Formula & Symmetry & Case & Theory & Remark & ³¹P isotropic hyperfine interaction a_iso [MHz] & Dipolar ³¹P hyperfine coupling T (A∥ = A_iso + 2T) [MHz] \\
\hline
zinc-blende GaP & F-43m & Zn on Ga's site next to interstitial H, charge -1, spin 1/2, about Cs symmetry, nucleus: P with 4 Ga at 2.36 to 2.38 Å, 2.38 Å from the atom with the most spin & hybrid DFT (HSE06) & this charge is never the stable one; the isotropic part lacks core polarization & 125 & 13.9 \\
zinc-blende InP & F-43m & antisite In on the P sublattice, charge 0, spin 1, about C3v symmetry, nucleus: P with 4 In at 2.55 to 2.56 Å, 8.37 Å from the atom with the most spin, mean of 6 alike & PBEsol on HSE06 geometries & the isotropic part lacks core polarization; in a test radical the isotropic part was over 25% off the all-electron value & 8.85 & 3.84 \\
Si2N2O & Cmc21 & complex of substitutional P on the Si site and substitutional P on the Si site, charge -1, spin 1/2, about C1 symmetry, nucleus: P with 3 N at 1.53 to 1.69 Å and 1 O at 1.59 Å, part of the defect, 4.84 Å from the atom with the most spin & DD-PBE0 on HSE06 geometries & this charge is never the stable one; the isotropic part lacks core polarization & -0.27 & 0.24 \\
HfSiO4 & I41/amd & N on O's site next to P on Si's site, charge -1, spin 1/2, about C1 symmetry, nucleus: P with 3 O at 1.55 to 1.58 Å and 1 N at 1.56 Å, part of the defect, 3.65 Å from the atom with the most spin & DD-PBE0 on HSE06 geometries & this charge is never the stable one; the isotropic part lacks core polarization & 2.98 & 3.05 \\
4H-SiC & - & complex of substitutional P on the Si site and substitutional vanadium on the Si site, 4H polytype, charge +1, spin 1/2, on the quasi-cubic site of Si and the quasi-cubic site of Si, about C1 symmetry, nucleus: P with 4 C at 1.78 to 1.82 Å, part of the defect, 3.12 Å from the atom with the most spin & hybrid DFT (HSE06) & the isotropic part lacks core polarization & 76.1 & 5.22 \\